monoclinic HfO2 (P21/c), Si on Hf's site next to W on Hf's site, in its lowest form at each charge by DFT-HSE06 (remark: the supercell may bias an open shell's anisotropy; not checked against measurements) -> lowest eigenvalue of the elastic dipole tensor in charge state +1, with the Fermi level at the VBM (positive for lattice expansion) -21.7 eV, P2 (principal elastic dipole components ordered P1 ≤ P2 ≤ P3, positive = expansive), q = +1, EF = E_VBM -3.7 eV, highest principal component of the elastic dipole tensor, P_max (charge state +1, Fermi level at the valence band maximum, positive for expansion of the host) -2.0 eV
a-InGaZnO (In:Ga:Zn = 5:1:3), O atom (bonded to 3 In; 3.99 Å from the defect) at interstitial H (charge -1; as H on metal; nearest metals Zn at 1.7 Å, In at 1.9 Å, Zn at 2.6 Å, In at 3.2 Å and In at 3.3 Å) by DFT-r2SCAN (remark: not checked against measurements; a learned potential made the glass; usually not the lowest form at this charge; includes a lasting rearrangement of the glass; without the cell's charged background, about 0.2 eV higher per unit of positive charge; with the core hole its sign may differ) -> initial-state O 1s core-level binding energy shift relative to the O average in the defect-free film -0.28 eV, initial-state O 1s core-level shift (CLS) from the same atom's binding energy in the pristine structure 0.05 eV
hydrogen interstitial close to the amorphous Al₂O₃/amorphous Si₃N₄ interface, 4.0 Å from interface 2 in a-Si₃N₄, bonded to 1 N for q = +1 and to 1 N for q = -1 by HISS (remark: one site in one model; shallow levels aren't counted; the H stays a proton, with its electrons on the stack's own atoms) -> equilibrium trap charge state with EF at Ev of a-Si₃N₄ 1 e, equilibrium charge state at EF = EC in a-Si₃N₄ -1 e
reaction Ni(Me-amd)2* → Ni(CH3NC(CH3)NCH2)(Me-amd)* + H* on Ni/Si-terminated NiSi(111) precovered with 2.6 N(CH3)2 per nm², 1.54 nm² cell, Me-amd: N,N'-dimethylacetamidinate by r2SCAN+rVV10//rev-vdW-DF2 (remark: the same calculation in rev-vdW-DF2 missed its lab check on clean surfaces' barriers; the surface itself rearranges; a bond is so stretched that an adsorbate may be little more than its pieces; the layer rearranges into a higher form than its reference, and a lower one may exist; only an estimate, as no saddle converged) -> activation barrier relative to the adsorbed reactant 1.37 eV
monoclinic ZrO₂(1̄11) hydroxylated to 4.5 bridged OH groups/nm², surface O atom (bonded to 2 H and Zr; donating an H bond to O; 0.5 Å above the adsorbate-free surface's top heavy atom) beside reacted 2,2,6,6-tetramethyl-3,5-heptanedione (enol) (split into C11H19O2 (on Zr) and H (on O)), θ = 0.56 nm⁻² by r2SCAN ΔSCF on r2SCAN+rVV10 geometries (remark: its lab check passed, but had no case like this; other products may be lower) -> O 1s binding energy (referenced to the vacuum level of the adsorbate-free surface, calibrated to one measured line) 538.56 eV, O 1s core-level shift with respect to the substrate line 3.90 eV, O 1s core-level shift excluding final-state screening, relative to the same line of the substrate 2.02 eV, final-state component of the O 1s CLS (referenced to the substrate line) 1.88 eV
indium zinc oxide (amorphous, 5 In per 1 Zn), In atom (bonded to 5 O; to 6 O without the defect; 2.43 Å from the defect) at an O vacancy holding two H (charge 0; as two H on metals; the missing O was bonded to 2 In and 1 Zn; nearest metals Zn at 1.9 Å, In at 2.2 Å, In at 2.4 Å, Zn at 3.2 Å and In at 3.4 Å) by DFT-r2SCAN (remark: not checked against measurements; a learned potential made the glass; the structure isn't a minimum in HSE06; with the core hole its sign may differ) -> initial-state In 1s core-level binding energy shift relative to the In average in the defect-free film 0.46 eV, initial-state In 1s core-level shift (CLS) from the same atom's binding energy in the pristine structure 0.49 eV
W(110)/Al₀.₆₇Sc₀.₃₃N(0001)/Pt(111) capacitor, listed top to bottom, with wurtzite Al₀.₆₇Sc₀.₃₃N, short-circuited, 8 cation planes thick, ordered alloy with zigzag chains of the rarer cation, fcc Pt and bcc W strained to fit the film, abrupt single-domain model by PBEsol on r2SCAN+rVV10 geometries (remark: not checked against measurements; an electrode reconstructed; such voltages were far off in lab checks, mostly with the wrong sign) -> built-in bias Vbi (TE minus BE electron barrier, D = 0) -0.70 V
aqueous [WOCl₂(OH)₂(H₂O)]⁻ ion, distorted octahedral geometry, doublet spin state by ωB97M-V/SMD//B3LYP-D4 with no outer waters -> highest occupied molecular orbital (HOMO) energy -7.796 eV, LUMO energy level (E_LUMO, potentially a diffuse state) 0.510 eV, continuum solvation energy -268.4 kJ mol⁻¹, dipole moment relative to the centre of mass 6.70 D
polar orthorhombic (Pca21) HfO2 with La on 12.5% of the cation sites and compensating vacancies on 3.12% of the O sites, with the dopants filling adjacent cation planes in turn, normal to the polar phase's b axis, stress-free, Hf28La4O62 cell by DFT-HSE06 (remark: not checked against measurements) -> theoretical energy gap (counting any defect levels) 5.07 eV
Ni₂Al₃ (P3̄m1), substitutional O (O_Ni) in the off-centre configuration by RPBE (remark: not checked against measurements; a lower pair with a displaced host atom isn't counted) -> formation energy relative to the most stable O site in the extreme Ni-rich limit, where a native defect has zero formation energy 0.22 eV
AlN, Si–B complex (Si_Al–B_Al), charge 0, spin 1/2, about C1 symmetry, nucleus: Al with 4 N at 1.89 to 1.92 Å, 3.11 Å from the atom with the most spin by DFT-HSE06 -> ²⁷Al nuclear quadrupole coupling constant (NQCC) 2.06 MHz, quadrupole asymmetry parameter 0.85, Voronoi spin population of the atom 0.014 electrons, s contribution to the site's PAW-sphere spin magnetisation 0.002 electrons, p-projected spin magnetization within the atom's PAW sphere 0.003 electrons, integrated d spin density inside the atomic PAW sphere 0.002 electrons
Bi_3/RuO₂(110) (clean surface), lowest total energy among the structures sampled, no cluster-surface reaction by DFT-PBEsol (remark: the same calculation in r2SCAN+rVV10 missed its lab check; the slab's magnetism may be an artefact) -> energy released per atom when isolated adatoms aggregate into the cluster (positive if exothermic) 0.49 eV, energy released per atom on forming the adsorbed cluster from free gas-phase atoms (positive if exothermic) 3.22 eV
lone W adatom on an octahedrally coordinated (1T) PtS₂ monolayer by HSE06+D3(BJ)//r2SCAN+rVV10 (remark: the same calculation in r2SCAN+rVV10 missed its lab check on metal adatoms; the adatom is metastable, as it's lower once it enters or rearranges the surface) -> energy of adsorption from the free atom (negative for stable adsorption) -3.795 eV
reaction H2* → 2 H* on Si-terminated tetragonal WSi2(112) precovered with 14.5 Si per nm², 1.24 nm² surface supercell by rev-vdW-DF2 (remark: the surface itself rearranges; the layer rearranges into a lower form than its reference; the search may have missed a lower arrangement of the layer) -> dTS(H–H) of the breaking bond 0.89 Å, ν_imag of the transition state (magnitude, slab frozen) 386 cm^-1, net Bader charge of the adsorbate at the transition state -0.22 e, ΔE_ZPE‡ for the forward reaction 0.00 eV
C vacancy near the Al₂O₃/4H-SiC(0001) interface, 1.4 Å deep in 4H-SiC from interface 1, Al₂O₃ on the (0001) Si face, 4-fold Si-coordinated site by DFT-r2SCAN (remark: one site in one model; the same calculation in HSE06 missed its lab check) -> Et − Ev (0/-2), 4H-SiC 2.48 eV
gas-phase reaction GaMe2(iPr) → GaHMe2 + propene by transition-state theory on PBE0-D3(BJ) (remark: not checked against measurements) -> log10 k∞ (s⁻¹) at 300 °C -0.4, log10 k∞ (s⁻¹) at 400 °C 1.6
clean GaN(101̄0) slab, surface Ga atom (bonded to 3 N, and to Cl of the adsorbate; 0.1 Å below the adsorbate-free surface's top heavy atom; Ga-N 1.82 to 1.94 Å, Ga-adsorbate Cl 2.31 Å; one of 2 alike) beside intact adsorbed Si2Cl6, θ = 1.01 nm⁻² by r2SCAN on r2SCAN+rVV10 geometries (remark: partly dissociated, with a bond stretched by over 18%; at best metastable, as a reacted form is lower) -> Q_Bader of Ga (ground state) 1.59 e, QTAIM charge of Ga in the presence of the core hole, including the hole's charge 1.90 e, CLS_max − CLS_min for Ga 2p3/2 over like atoms (initial state) 0.35 eV
cubic SrTiO3 (Pm-3m) with Y on 6.25% of the Sr sites (1.0×10²¹ cm⁻³), periodic array of neutral dopants, at the undoped r2SCAN lattice, no spin-orbit coupling by HSE06 on r2SCAN geometries (remark: not checked against measurements; forms that distort the whole host were lower) -> free-electron-to-donor ratio n/ND 1
RhCl(CO)2 adsorbed on Rh(211) precovered with 10.3 B per nm², 1.07 nm² cell by r2SCAN+rVV10//rev-vdW-DF2 (remark: the same calculation in rev-vdW-DF2 missed its lab check on clean surfaces; it may split as it lands; the slab's lower magnetic state isn't used) -> Ead (negative = bound) -4.48 eV
gas-phase dissociative electron attachment e⁻ + MnCp(CO)(SMe2) → Mn(CO)(SMe2) + Cp⁻ by ωB97M-V//ωB97X-D3(BJ) (remark: not checked against measurements; spin-contaminated) -> Eth (thermochemical, 0 K) 2.00 eV
reaction Sc(Me-amd)(Cp)* → Sc(Me-amd)* + (Cp)* on Sc/Si-terminated ScSi(010) (axes c < a < b), Me-amd: N,N'-dimethylacetamidinate by harmonic transition-state theory on r2SCAN+rVV10//rev-vdW-DF2 (remark: the same calculation in rev-vdW-DF2 missed its lab check on barriers) -> log10(k1/s⁻¹), forward step, T = 200 °C -4.5, log10(k1/s⁻¹), forward step, T = 300 °C -1.5, log10(k1/s⁻¹), forward step, T = 400 °C 0.7, log10 of the reverse rate coefficient in s⁻¹ per surface site at 300 °C, for unit coverages of the reacting species 8.6
Si, C–Bi complex (C_Si–Bi_Si), charge 0, spin 1/2, about C3v symmetry, nucleus: Si with 4 Si at 2.35 to 2.36 Å, 9.35 Å from the atom with the most spin, mean of 3 alike by PBEsol on HSE06 geometries (remark: rough, as it's sensitive to the k-mesh; the isotropic part lacks core polarization) -> ²⁹Si isotropic hyperfine coupling constant -12.5 MHz, A_dip(²⁹Si) (A∥ = A_iso + 2A_dip) -0.11 MHz
Ge–Si bond cleavage in GeH(SiH₃)₂-SiH₃ (SiGe cluster model) by OH⁻ and N(CH₃)₄⁺ in aqueous solution, 3 extra explicit H2O, [preassociated etchant] = 1 M, direct route, no adduct by ωB97M-V/C-PCM//B3LYP-D4 (remark: this method missed its lab check; ωB97M-V's barriers for Ge and SiGe are far above those from measured etch rates) -> Gibbs energy of activation at 25 °C taken as the largest increase from the reactants or any preceding minimum 115.2 kJ mol⁻¹, common logarithm of the transition-state theory (TST) rate per bond per second with 1 molar pre-associated etchant at 25 °C -7.4
substitutional chlorine impurity (Cl_O) in amorphous InGaZnO₄ prepared by melt quenching at 270 K/ps by HSE06 (relaxed in HSE06) (remark: a learned potential made the glass; not checked against measurements; some of its traps are shallow in r2SCAN, and may ionise in a larger cell) -> standard deviation of the (+1/-1) charge transition level over sites 0.19 eV
H₃O⁺-assisted Si–N scission of Si(OSiH₃)₂(NH₂)-NHSiH₃ (SiON cluster model) by H₃PO₄ in water, reactants plus 3 explicit H2O, preformed etchant complex conc. 1 M, associative mechanism by PBE0-D3(BJ)/SMD//B3LYP-D4 (remark: this method missed its lab check; the change with temperature is unreliable; probably overstates the barrier, as another protonated group would leave first; ωB97M-V's Si-N barriers are far below those from measured etch rates) -> common logarithm of the transition-state theory (TST) rate per bond per second with 1 molar pre-associated etchant at 80 °C 9.7, common logarithm of the transition-state theory (TST) rate per bond per second with 1 molar pre-associated etchant at 160 °C 9.7
bond-switch-generated a-SiO₂ of normal density, reaction Si-O + H2 → Si-H + H-O of one molecule with one Si-O bond, for one representative 1.61 Å Si–O bond, attacked Si coordinated by 4 O, leaving O by 2 Si, Si–O–Si angle 146° by transition-state theory on r2SCAN+rVV10 (remark: not checked against measurements; the glass is a bond-switching model; may be several orders of magnitude too high; no tunnelling or back reaction) -> base-10 logarithm of the unimolecular rate constant in s⁻¹ for reaction of the pre-reactive complex at 25 °C -29.1, common logarithm of the rate per bond in s⁻¹ at sorption equilibrium with 1 bar of gas at 25 °C -37.0
ZrSiO₄ (I4₁/amd), H–La complex (Hᵢ–La_Zr), charge -1, spin 1/2, about C1 symmetry, nucleus: O with 1 Si at 1.61 Å and 2 Zr at 2.20 to 2.22 Å, 2.22 Å from the atom with the most spin by r2SCAN on HSE06 geometries (remark: this charge is never the stable one) -> CQ(¹⁷O) -2.52 MHz, Voronoi spin population of the atom 0.030 electrons
bare Al(111), Si atom (bonded to 2 N and 2 C) of intact adsorbed SiMe2(NMe2)2, coverage 0.91 per nm² by r2SCAN ΔSCF on r2SCAN+rVV10 geometries (remark: its lab check passed, but had no case like this; the hole is probably overscreened in this small cell) -> Si 2p3/2 BE (vs. EF, one-point calibration to experiment) 102.21 eV
a shorted capacitor of monoclinic (P21/c) HfO2 (001) between Pt(110) electrodes, 8 cation planes thick, clamped to the polar phase's lattice, twofold axis a along the polar phase's long axis, fcc Pt strained to fit the film, abrupt single-domain model, at the narrower of its two interfaces by r2SCAN+rVV10 (remark: not checked against measurements; the electrode is strained by up to 6.2%; an electrode reconstructed) -> d(outermost film cations–first electrode plane) 2.65 Å, electrode rumpling (first atomic layer) 1.39 Å, net Bader charge on the half of the electrode adjacent to the interface -0.50 e/nm², average net charge on the film's outermost oxygen atoms from Bader analysis -1.16 e, maximum O–cation rumpling at the film's termination (positive for O outward) 1.30 Å
InGaZnO4 (R3m) with Si on 4% of the Zn sites (4.9×10²⁰ cm⁻³), crystal with Ga and Zn in separate layers, periodic array of neutral dopants, at the undoped r2SCAN lattice, site symmetry m, no spin-orbit coupling by TASK on r2SCAN geometries (remark: not checked against measurements) -> v_doped/v_undoped (band velocity at the Fermi surface, supercell folding corrected) 1, fraction of spectral weight remaining in the unfolded band at the Fermi surface (FS) 96 %, Si-projected weight of the band at EF 0.1 %, projection of the pristine host band onto the atom the dopant replaces, at the Fermi surface 0.3 %
indium gallium oxide (amorphous, 3 In per 1 Ga), O atom (bonded to 2 In and 1 Ga; 2.73 Å from the defect) at an O vacancy (charge +2; the missing O was bonded to 3 In; nearest metals In at 2.5 Å, In at 2.6 Å, In at 2.9 Å, Ga at 3.1 Å and In at 3.2 Å) by DFT-r2SCAN (remark: not checked against measurements; a learned potential made the glass; includes a lasting rearrangement of the glass; without the cell's charged background, about 0.2 eV higher per unit of positive charge; with the core hole its sign may differ) -> initial-state O 1s core-level binding energy shift relative to the O average in the defect-free film -0.04 eV, initial-state O 1s core-level shift (CLS) from the same atom's binding energy in the pristine structure 0.26 eV
V on Ti's site in amorphous Ti47N33O20, mean over sites by PBEsol on r2SCAN geometries (remark: not checked against measurements; a learned potential made the glass) -> substitution energy with bulk V and bulk Ti as reference states 1.23 eV